Computed values

formula & space group & case & functional & remark & result \\
\hline
hydroxylated wurtzite ZnO(0001), with 5.6 bridging OH per nm² & - & gain peak (mostly the antisymmetric C-H stretch of CH3 bonded to Si) in the infrared difference spectrum (after less before, reacting groups only, field normal to the surface, 20 cm-1 line width) of the step O-H* + SiMe3(NMe2) → O-SiMe3* + HNMe2, 1.1 nm² cell & r²SCAN+rVV10 & not checked against measurements; the slab has an unscreened polarization field; the product may have lower forms & infrared intensity gained (per cell, as that of one line of the same height) 26 km/mol \\
Al3Os2 & I4/mmm, No. 139 & Al randomly substituted for Os, 6.0 per 100 lattice sites, or 15% of the Os sites & PBEsol & - & root-mean-square displacement of the atoms from their lattice sites 0.12 Å; largest principal strain against the perfect crystal at equal volume (in any cell, uncertain by up to 2 points) 0.3 % \\
second intermediate in the aqueous cleavage of the Si-O bond of Si(CH3)(OH)2-OSiH3 (a cluster model of a low-k organosilicate) by two HF & - & 3 further explicit waters, etchant at 1 mol/L, its parts already together, associative path; at this point: adduct & B3LYP-D4/C-PCM & - & Si-O distance (bond to the leaving group) 2.023 Å; Si-F distance (new bond) 1.696 Å; angle between the new bond and the bond to the leaving group 173 degrees \\
SiH3SiHSiH3 on Co/Si-terminated CoSi2(110) & - & - & r²SCAN+rVV10//rev-vdW-DF2 & the same calculation in rev-vdW-DF2 missed its lab check; an adsorbate has partly split; some starts fell apart, so it may be short-lived & formation energy (against SiH4(g) and H2(g)) -2.76 eV \\
12-formula-unit anatase TiO2 cell containing 2 Al_Ti and 1 oxygen vacancy (V_O) & - & lowest arrangement found, stress-free, space group C2/m, the ideal anatase cell's axes a ≤ b & PBEsol on r²SCAN+rVV10 geometries & not checked against measurements & mean Born effective charge of Ti along a 5.92 e; mean Born effective charge of Ti along b 5.73 e; mean Born effective charge of Ti along c 5.47 e; mean Born effective charge of Al along a 3.85 e; mean Born effective charge of Al along b 2.82 e; mean Born effective charge of Al along c 3.45 e \\
the gas-phase reaction MnCp(vtms)(CO)2 → MnCp(vtms)(CO) + CO & - & vtms: vinyltrimethylsilane & a collision-limit estimate on PBE0-D3(BJ) & not checked against measurements; the functionals disagree widely & log10 of an upper bound on the high-pressure rate constant in s⁻¹ (200 °C) 4.3; log10 of an upper bound on the high-pressure rate constant in s⁻¹ (300 °C) 6.9; log10 of an upper bound on the high-pressure rate constant in s⁻¹ (400 °C) 8.6 \\
bond scission of adsorbed SiH3OCH3 that gives CH3O* and SiH3* on the Si-terminated (10-12) surface of NbSi2 & - & - & harmonic transition-state theory on optB88-vdW//rev-vdW-DF2 & the same calculation in rev-vdW-DF2 missed its lab check on barriers; the barrier may be too low, as DFT didn't follow the whole path & log10 of the forward rate constant in s⁻¹ (200 °C) 11.2; log10 of the forward rate constant in s⁻¹ (300 °C) 11.6; log10 of the forward rate constant in s⁻¹ (400 °C) 11.8; log10 of the backward rate constant in s⁻¹ (300 °C, per site at unit coverages) 5.5; log10 of the reaction probability per collision from the gas (300 °C) 0.0 \\
Zn-Si co-doped h-BN-like GaN (8.33% Zn, 8.33% Si of cation sites), constrained to be planar & - & stress-free, one quasi-random Ga40Zn4Si4N48 cell & r²SCAN+rVV10 & - & volume per cation site 21.81 Å³; c/a ratio 1.413 \\
zinc-blende GaAs & F-43m & O on As's site, in its lowest form at each charge & HSE06 & - & lowest principal value of the elastic dipole (positive if it expands the crystal) (charge +1, Fermi level at the valence band top) -9.9 eV; middle principal value of the elastic dipole (positive if it expands the crystal) (charge +1, Fermi level at the valence band top) -9.9 eV; highest principal value of the elastic dipole (positive if it expands the crystal) (charge +1, Fermi level at the valence band top) 1.5 eV \\
HBr(ads) + O(ads) → OH(ads) + Br(ads) on Si-terminated Mo5Si3(110) & - & - & optB88-vdW//rev-vdW-DF2 & not checked against measurements & reaction energy (each species adsorbed separately) -1.29 eV \\
the aqueous cleavage of the Si-N bond of SiF3-NHSiH3 (a cluster model of silicon nitride) by HF & - & 3 further explicit waters, etchant at 1 mol/L, associative path & r²SCAN-D4/SMD//B3LYP-D4 & this method missed its lab check; ωB97M-V's Si-N barriers are far below those from measured etch rates & Gibbs energy barrier at 25 °C (largest rise from the reactants or any minimum reached first) 40.6 kJ/mol; log10 of the Eyring rate per bond in s⁻¹ (25 °C, 1 mol/L of etchant) 5.7 \\
the reaction Al(C2H5)3F* → Al(C2H5)2F* + C2H5* on Al-terminated Al3Ta(110) & - & - & rev-vdW-DF2 & - & Al-C distance in the transition state (breaking bond) 3.79 Å; magnitude of the transition state's imaginary frequency (rigid slab) 38 cm-1; net Bader charge on the adsorbate in the transition state -0.90 e; zero-point correction to the forward barrier 0.01 eV \\
cubic diamond (carbon) & - & germanium at a substitutional site, neutral, 1e20 defects/cm³, 300 K, relaxation-time approximation & HSE06 (partly with r²SCAN force constants) + T-matrix and Boltzmann transport & the same calculation in r2SCAN missed its lab check & phonon frequency (below which 50% of the heat is carried) 5.6 THz; phonon mean free path (below which 50% of the heat is carried) 720 nm \\
O vacancy decorated with 2 F atoms near the amorphous Al2O3/amorphous InGaZn4O7 interface & - & 1.9 Å into the amorphous Al2O3 from interface 1 & r²SCAN & one site in one model; one charge is only metastable; the glass itself may hold the carrier; the same calculation in HSE06 missed its lab check & transition level above valence band of amorphous InGaZn4O7 (+1/0) -0.27 eV \\
Si2N2O & Cmc21 & P on Si's site, charge 0, spin 1/2, about C1 symmetry, nucleus: N with 1 P at 1.70 Å and 2 Si at 1.73 to 1.75 Å, 1.7 Å from the atom with the most spin & r²SCAN on HSE06 geometries & this charge is never the stable one & quadrupole coupling eQVzz/h of ¹⁴N -2.94 MHz; net spin on the atom (in its Voronoi cell) 0.045 electrons \\
4H-SiC & P63mc & Mn on Si's site, 4H polytype, charge -1, spin 2, on the quasi-cubic site of Si, about Cs symmetry, nucleus: C with 3 Si at 1.83 to 1.87 Å and 1 Mn at 2.01 Å, 2.01 Å from the atom with the most spin & HSE06 & - & principal ¹³C hyperfine value (smallest in size) -8.33 MHz; principal ¹³C hyperfine value (middle in size) -9.59 MHz; principal ¹³C hyperfine value (largest in size) -13.4 MHz; core-polarization part of the isotropic ¹³C hyperfine coupling 1.96 MHz \\
the gas-phase reaction Cu(NEtMe) → Cu(NHMe) + C2H4 & - & - & r²SCAN-D4//PBE0-D3(BJ) & not checked against measurements & reaction enthalpy at 298 K 88.9 kJ/mol \\
gaseous IrOCl4 & - & name: tetrachlorooxoiridium & ωB97M-V//ωB97X-D3(BJ) & not checked against measurements; spin-contaminated; lacks the spin-orbit correction & vertical ionization energy 10.64 eV \\
formation of the Br⁺ fragment ion from gaseous GeBr3I⁺ by neutral loss of GeBr2I & - & - & ωB97M-V//ωB97X-D3(BJ) & not checked against measurements & dissociation energy at 0 K 4.92 eV \\
copper (Cu) & Fm-3m, No. 225 & cleavage along a (111) plane decorated with H interstitials, 36.17 H per nm² or 2 per primitive cell of the plane, neutral cell, cut between atomic planes 2.06 Å apart & r²SCAN & the guests by themselves already part the crystal & traction (at a rigid opening of 0.25 Å) 0.29 GPa; traction (at a rigid opening of 0.45 Å) 0.70 GPa; traction (at a rigid opening of 0.65 Å) 0.83 GPa; traction (at a rigid opening of 0.9 Å) 0.91 GPa; traction (at a rigid opening of 1.4 Å) 0.51 GPa; traction (at a rigid opening of 2.2 Å) 0.20 GPa \\
InGaZnO4 (amorphous, OH-terminated, rearranged) with Cl substituted for OH at an areal density of 0.9 nm⁻² & - & 1.16 nm² cell & HSE06//r²SCAN+rVV10 & one patch of a glass that a learned potential made & shift of the vacuum level from the unmodified surface (against the potential deep in the slab) 0.52 eV \\
a-SiCN:H (39 at.% H, Si36N22C28H54) & - & reaction Si-CH3 + HCl → Si-Cl + CH4 of one molecule with one Si-CH3 bond, at one 1.86 Å bond picked as typical, with the attacked Si bonded to 2 N and 2 C, and the leaving C to 3 H and 1 Si at angles of 110°, 110° and 113° to the bond & r²SCAN+rVV10 & barely checked against measurements; the glass is a bond-switching model; probably about 0.2 eV too low, to judge by coupled cluster on molecules; the highest of 2 saddles; a higher saddle may lie on the way & transition-state energy (relative to the free gas and the empty glass) 1.15 eV; activation barrier (from the molecule's lowest state beside the bond) 1.38 eV \\
aluminum arsenide (AlAs) & - & oxygen interstitial & r²SCAN with HSE06 band edges & a further charge may be stable; a lower state may be missing & highest stable charge 0.00 e; lowest stable charge -2 e \\
the gas-phase dissociative ionization e⁻ + nacnac → CH3NC(CH3)CHC(CH3)N⁺ (rearranged) + CH3 + 2 e⁻ & - & parent molecule: the neutral radical of the N,N'-dimethyl-2,4-pentanediiminato ligand & B2GP-PLYP-D3(BJ)//ωB97X-D3(BJ) & not checked against measurements; spin-contaminated & thermochemical threshold energy at 0 K 8.30 eV \\
(Gd, Ta) co-doped monoclinic ZrO2 (P21/c) with 6.25% Gd and 6.25% Ta on the cation sites & - & stress-free, one quasi-random Zr28Gd2Ta2O64 cell & PBEsol & not checked against measurements & energy relative to the polar Pca21 phase -44.5 meV per formula unit \\
free-standing (-101) slab of monoclinic (P21/c) HfO2 with 12 cation layers & - & bare & PBEsol on r²SCAN+rVV10 geometries & not checked against measurements & surface energy (mean of both faces) 1.49 J/m2; energy relative to the bulk monoclinic (P21/c) phase 269.5 meV per cation; magnitude of the difference between its faces' vacuum levels 0.00 eV \\
wurtzite GaN & P63mc & Re on Ga's site, net spin 1 μB at charge +1 and 0 μB at charge 0 & HSE06 + one-dimensional multiphonon theory & other routes probably dominate; such values missed their lab check badly, and real capture can be far faster & direct multiphonon capture cross-section at 300 K (electron capture at charge +1) 9.4e-19 cm²; direct multiphonon capture cross-section at 150 K (electron capture at charge +1) 2.1e-18 cm²; direct multiphonon capture cross-section at 450 K (electron capture at charge +1) 5.7e-19 cm²; direct multiphonon capture coefficient at 300 K (electron capture at charge +1) 2.5e-11 cm³/s; activation energy of the capture cross-section near 300 K (electron capture at charge +1) -0.03 eV \\
AlScAu2 & Fm-3m, No. 225 & r2SCAN structure & LAK + Boltzmann transport with a constant mean free path & the same calculation in r2SCAN missed its lab check & ordinary weak-field Hall coefficient at 295 K (negative if electron-like) 1.04 ×10⁻¹⁰ m³/C \\
gas-phase dissociative electron attachment e⁻ + Zr(NMe2)2 → Zr(NMe2)⁻ + NMe2 & - & - & PBE0-D3(BJ)//ωB97X-D3(BJ) & not checked against measurements; a ground state's spin is unsure & thermochemical threshold energy at 0 K 3.30 eV \\
bare α-Al2O3(0001) & - & C atom (bonded to O and Co; one of 2 alike) of intact adsorbed CoCp(CO)2, coverage 0.73 per nm² & r²SCAN ΔSCF on r²SCAN+rVV10 geometries & not checked against measurements & initial-state part of the C 1s shift (relative to C bonded to O and Co in gaseous CoCp(CO)2) 1.77 eV \\
Al2Sc & Fd-3m & Al-Sc divacancy & PBEsol & the same calculation in r2SCAN missed its lab check on diffusion in compounds & effective formation energy (stoichiometric crystal at 300 °C) 3.42 eV \\
substitutional N on the O site in amorphous In-Zn-O (In:Zn = 1:1) & - & charge 0, with N bonded to Zn at 1.87 Å, Zn at 1.89 Å, In at 2.11 Å & r²SCAN & a learned potential made the glass & Bader charge of that N -1.11 e \\